Simulation summary

gaseous Ru(OMe)⁺, quintet, cation of: methoxoruthenium by r²SCAN-D4//ωB97X-D3(BJ) (remark: the singlet is spin-contaminated, so the true gap may differ much) → electronic energy of the singlet relative to the quintet 0.69 eV
gaseous NiOF⁺, quintet, cation of: fluorooxonickel by PBE0-D3(BJ)//ωB97X-D3(BJ) (remark: the singlet is spin-contaminated, so the true gap may differ much; a ground state's spin is unsure) → electronic energy of the singlet relative to the quintet 0.11 eV
gaseous RuHF, name: fluorohydridoruthenium by B2GP-PLYP-D3(BJ)//ωB97X-D3(BJ) (remark: the singlet is spin-contaminated, so the true gap may differ much; a ground state's spin is unsure) → electronic energy of the singlet relative to the quintet 0.65 eV
gaseous IrF2⁺, quintet, cation of: iridium difluoride by PBE0-D3(BJ)//ωB97X-D3(BJ) (remark: the singlet is spin-contaminated, so the true gap may differ much) → electronic energy of the singlet relative to the quintet 0.58 eV
gaseous Ru(NH3), name: ammineruthenium by ωB97M-V//ωB97X-D3(BJ) (remark: the singlet is spin-contaminated, so the true gap may differ much; a ground state's spin is unsure) → electronic energy of the singlet relative to the quintet 0.26 eV
gaseous CoO2⁻, quintet, anion of: cobalt dioxide by ωB97M-V//ωB97X-D3(BJ) (remark: the singlet is spin-contaminated, so the true gap may differ much) → electronic energy of the singlet relative to the quintet 0.40 eV
gaseous OsF4, name: osmium tetrafluoride by r²SCAN-D4//ωB97X-D3(BJ) (remark: the singlet is spin-contaminated, so the true gap may differ much; a ground state's spin is unsure) → electronic energy of the singlet relative to the quintet 0.13 eV
gaseous IrS⁺, quintet, cation of: iridium monosulfide by r²SCAN-D4//ωB97X-D3(BJ) (remark: the singlet is spin-contaminated, so the true gap may differ much) → electronic energy of the singlet relative to the quintet 0.45 eV
gaseous Mo(allyl)(CO)⁺, quintet, cation of: (allyl)(carbonyl)molybdenum by ωB97M-V//ωB97X-D3(BJ) (remark: the singlet is spin-contaminated, so the true gap may differ much; a ground state's spin is unsure) → electronic energy of the singlet relative to the quintet 0.40 eV
gaseous Nb(OMe), name: methoxoniobium by r²SCAN-D4//ωB97X-D3(BJ) (remark: the singlet is spin-contaminated, so the true gap may differ much) → electronic energy of the singlet relative to the quintet 0.78 eV
gaseous RuOF⁻, quintet, anion of: fluorooxoruthenium by B2GP-PLYP-D3(BJ)//ωB97X-D3(BJ) (remark: the singlet is spin-contaminated, so the true gap may differ much; a ground state's spin is unsure) → electronic energy of the singlet relative to the quintet 0.02 eV
gaseous RuF2Cl⁺, quintet, cation of: chlorodifluororuthenium by PBE0-D3(BJ)//ωB97X-D3(BJ) (remark: the singlet is spin-contaminated, so the true gap may differ much; a ground state's spin is unsure) → electronic energy of the singlet relative to the quintet 0.51 eV
gaseous MoMe(CO)⁻, quintet, anion of: carbonyl(methyl)molybdenum by ωB97M-V//ωB97X-D3(BJ) (remark: the singlet is spin-contaminated, so the true gap may differ much; a ground state's spin is unsure) → electronic energy of the singlet relative to the quintet 0.36 eV
gaseous WCp⁺, quintet, cation of: (cyclopentadienyl)tungsten by PBE0-D3(BJ)//ωB97X-D3(BJ) (remark: the singlet is spin-contaminated, so the true gap may differ much; a ground state's spin is unsure; the ion may have a lower form) → electronic energy of the singlet relative to the quintet 0.28 eV
gaseous RuF5⁻, quintet, anion of: ruthenium pentafluoride by ωB97M-V//ωB97X-D3(BJ) (remark: the singlet is spin-contaminated, so the true gap may differ much; a ground state's spin is unsure) → electronic energy of the singlet relative to the quintet 0.38 eV
gaseous MoSF⁻, quintet, anion of: fluorosulfidomolybdenum by PBE0-D3(BJ)//ωB97X-D3(BJ) (remark: the singlet is spin-contaminated, so the true gap may differ much; a ground state's spin is unsure) → electronic energy of the singlet relative to the quintet 0.66 eV